Ga-As bond oxidation in an aqueous medium with H2O2 as the oxidizing agent (GaAs represented by a Ga(OH)2(H2O)-AsH2 cluster), 1 further explicit water, etchant at 1 mol/L, multistep oxidation / ωB97M-V/C-PCM//B3LYP-D4 (remark: this method missed its lab check; probably too high, as this functional overestimates saddles with a long O-O bond; includes the metal's uptake of water; the metal may hold too few waters) / relative free energy of the third TS with respect to the separated reactants, As-O forms, Ga-As breaks, O-O breaks and H transfers, 25 °C: 114.2 kJ mol⁻¹
elementary step CCCHCHCO* + * → CHCHCC* + CO* on Ir(100) / rev-vdW-DF2 (remark: not checked against measurements) / Δ_rE for separately adsorbed species: -0.86 eV
silicon (100)-(2×1) with a single hydrogen on each dimer atom, etch step Cl(g) → Cl (on its neighbour Si), with the surface's Si-Si parted (the first reaction of Cl• near the Si-Si back bond of (*Si)2(*SiH)SiCl), surface unit cell of 1.18 nm² / HSE06-D3(BJ)//r2SCAN+rVV10 (remark: this method missed its lab check on barriers; a barrierless path may exist; another bond may react more easily; its electronic state is in doubt; semilocal DFT tends to lower or remove radicals' barriers; the etchant has already bound at the start; the path was followed in a higher electronic state; the saddle may be that of another motion; without the halogen atom's spin-orbit coupling) / TS energy relative to separated reactants: -1.24 eV
reaction Mo((CH3)3CN)2(N(CH3)2)2(g) + 4 Si2Cl6(g) → MoSi2(s) + 6 SiCl4(g) + 2 CH3C(CH2)CH3(g) + 2 CH3NCH2(g) + 2 H2(g) + N2(g) / ωB97M-V with measured sublimation enthalpies and rev-vdW-DF2's formation energy of the solid (remark: this method missed its lab check) / ΔH_298K for the reaction: -0.57 eV
GaN(0001) with H2O adsorbed on a quarter of the first-layer Ga atoms and OH on all the others, surface O atom (bonded to 2 H and Ga; donating 2 H bonds to O; level with the adsorbate-free surface's top heavy atom; one of 2 alike) beside reacted MoF6 (turned into F6MoO (with O from the slab, on Ga)), θ = 0.95 nm⁻² / r2SCAN ΔSCF on r2SCAN+rVV10 geometries (remark: its lab check passed, but had no case like this; the slab has an unscreened polarization field; the surface is metastable, as it has a lower form; the slab's own field lowers the top's lines by roughly 0.2 eV against the substrate's; other products may be lower) / O 1s core-level binding energy (CLBE, from the surface's pre-adsorption vacuum level, aligned to one measured peak): 537.83 eV
gas-phase reaction RuH2(PF3)4 → RuH2(PF3)3 + PF3 / a collision-limit estimate on r2SCAN-D4//PBE0-D3(BJ) (remark: not checked against measurements) / log10(k∞,max/s⁻¹) at 200 °C: -1.9 / log10(k∞,max/s⁻¹) at 300 °C: 1.8 / log10(k∞,max/s⁻¹) at 400 °C: 4.5
IGZO (P2/m), V_Ga–Si_Ga, ordered cation arrangement, net magnetization 1 μB (q = +1), 0 μB (q = 0) / r²SCAN (remark: one charge is never the lowest (negative U); the spin is unsure; such barriers missed their lab check, and real ones can be far lower) / electron capture barrier E_b (classical, CCD, initial charge state q = +1): 0.00 eV / non-radiative electron-capture barrier by Marcus theory, starting from charge state +1: 0.01 eV / ΔE_b for hole capture, q = 0 (classical, from potential energy curves along the configuration coordinate): 0.02 eV / Marcus barrier for hole capture in charge state 0: 0.05 eV
clean monoclinic ZrO2(001), ordered monolayer of the amine C4H11N (R-NH2 → RNH2*, R = butyl), areal density 2.48 nm⁻², 2-molecule supercell / BEEF-vdW on rev-vdW-DF2 geometries (remark: not checked against measurements; the surface may rebuild to a lower form; includes a rearrangement of the surface) / per-molecule reaction energy ΔE_r (from the uncoated surface and gaseous reactant, ΔE_r < 0 favorable): -1.39 eV
beta-gallium(III) oxide, Sr_Ga, gallium site having 6 oxygen neighbours, mean distance 2.00 Å, excess of spin-up over spin-down worth 2 μB at charge +1 and 1 μB at charge 0, charge 0 relaxed to a metastable form / DD-r2SCAN (remark: the same atoms are lower as another defect; the host also self-traps holes; such barriers missed their lab check, and real ones can be far lower) / Marcus barrier for hole capture in charge state 0: 0.00 eV
Sc at the Σ7 (321)[-111] symmetric tilt grain boundary in bcc Mo, one solute atom per 0.93 nm² / r²SCAN (remark: this method missed its lab check) / E_seg at the most favorable segregation site, relative to a substitutional site in bulk Mo (negative if bound): -0.76 eV
hydroxylated monoclinic HfO2(001), with 7.6 bridging OH per nm², then modified (added HCl: 0.9 per nm²), recoil ejection of Cl from the surface, kick along the outward normal to the Cl atom, which has 1 Cl-Hf bond to the surface and is outermost, 1.06 nm² cell at 0 K / PBEsol on r2SCAN geometries (remark: not checked against measurements) / unrelaxed removal energy of neutral Cl (all atoms fixed): 5.75 eV
amorphous SiO2 with 2.1 OSiMe3 and 2.1 OH per nm², one impact of a neutral 25 eV Ar atom, incident along the normal, on a line that passes 1.65 Å from H 1.5 Å above the top and 0.92 Å from O 1.2 Å below the top, slab at 0 K, depths below the host's highest atom, negative above it / r2SCAN molecular dynamics (remark: one trajectory, not a mean; a learned potential made the glass) / projectile depth at 1.2 fs: -3.97 angstrom / projectile depth at 7.1 fs: -3.32 angstrom / projectile depth at 13 fs: -2.67 angstrom / projectile depth at 19 fs: -2.03 angstrom / projectile depth at 25 fs: -1.38 angstrom / projectile depth at 31.1 fs: -0.74 angstrom
polar orthorhombic (Pca21) ZrO2 with Sn on 6.25% of the cation sites, (001) film at 0% biaxial strain, one quasi-random Zr30Sn2O64 cell, single domain, axis 1 the long one and 3 along the polarization as counted from fluorite / LDA (remark: not checked against measurements) / elastic stiffness C11: 379 GPa / elastic stiffness C22: 388 GPa / elastic stiffness C33: 369 GPa / elastic stiffness C23: 129 GPa / elastic stiffness C13: 115 GPa / elastic stiffness C12: 155 GPa
one Au atom adsorbed on a monolayer of h-BN / rev-vdW-DF2 (remark: the same calculation in r2SCAN+rVV10 missed its lab check on barriers) / ΔE_hop, easy direction: 0.046 eV
NbC (Fm-3m), Bi migration by the vacancy mechanism, on Nb's site, paired with a vacancy of Nb / RPBE on r2SCAN geometries (remark: not checked against measurements; the ideal crystal is unstable in this method; an upper bound; activation energies built on it missed their lab check) / migration energy for three-dimensional diffusion: 3.62 eV
ionization equilibrium [Pd(CH3N5)(OH)(H2O)2]⁺ ⇌ H⁺ + [Pd(CH2N5)(OH)(H2O)2] in aqueous media, ligand, in any protonation state: 5-aminotetrazolate / ωB97M-V/SMD//B3LYP-D4 with 12 explicit outer waters plus a DLPNO-CCSD(T) correction found without them (remark: the same calculation in ωB97M-V/SMD missed its lab check; the method's mean absolute error on like measurements is 1.9 log units) / pKa (25 °C): 4.3